Simulation summary

According to r2SCAN, AgTiF5 (Immm) has a volume of 16 Å³ per atom.